Compound, System, Functional, Remark, Adsorption energy difference from the bare surface (positive if weaker) [eV]
BH3 adsorbate on Mo(110) precovered with acetylacetonate (acac) at an areal density of 2.3 nm⁻², "1.75 nm² cell, acac: acetylacetonate", optB88-vdW//rev-vdW-DF2, the same calculation in rev-vdW-DF2 missed its lab check on clean surfaces; the layer has a lower arrangement that the search missed; the clean surface's cell may differ in width, 0.08
Rh(acac)(cod) adsorbed on Rh(111) precovered with 11.4 Al per nm², "1.57 nm² cell, acac: acetylacetonate, cod: 1,5-cyclooctadiene", r²SCAN+rVV10//rev-vdW-DF2, the same calculation in rev-vdW-DF2 missed its lab check on clean surfaces; a bond is so stretched that an adsorbate may be little more than its pieces; the layer has a lower arrangement that the search missed; the search may have missed a lower arrangement of the layer; the slab's lower magnetic state isn't used; it binds differently on the clean surface, -1.17
SiH2CH3 adsorbed on Ni/Si-terminated NiSi(111) precovered with 1.9 (Cp) per nm², 1.54 nm² cell, RPBE//rev-vdW-DF2, the same calculation in rev-vdW-DF2 missed its lab check on clean surfaces; the clean surface's cell may differ in width, 0.02
chd adsorbed on Ru(0001) precovered with 1.9 (Cp) per nm², "1.59 nm² cell, chd: 1,3-cyclohexadiene", RPBE//rev-vdW-DF2, the same calculation in rev-vdW-DF2 missed its lab check on clean surfaces; the clean surface's cell may differ in width, 0.65
"SiH2I on silicon-terminated CoSi2(111) with a pre-existing 1,4-diisopropyl-1,4-diazabutadiene (iPr-DAD) coverage of 0.7 per nm²", "1.49 nm² cell, iPr-dad: 1,4-diisopropyl-1,4-diazabutadiene", rev-vdW-DF2, this method missed its lab check on clean surfaces; the clean surface's cell may differ in width, -0.20
OH adsorbate on Ir(211) precovered with acetylacetonate (acac) at an areal density of 1.6 nm⁻², "1.82 nm² cell, acac: acetylacetonate", r²SCAN+rVV10//rev-vdW-DF2, the same calculation in rev-vdW-DF2 missed its lab check on clean surfaces; the layer has a lower arrangement that the search missed; the search may have missed a lower arrangement of the layer; the clean surface's cell may differ in width, 0.10
SiH2I2 adsorbed on Si-terminated IrSi(011) (b < a < c) precovered with 8.3 I nm⁻², 1.57 nm² cell, r²SCAN+rVV10//rev-vdW-DF2, the same calculation in rev-vdW-DF2 missed its lab check on clean surfaces; an adsorbed state may be short-lived; it may split as it lands; it binds differently on the clean surface, 0.24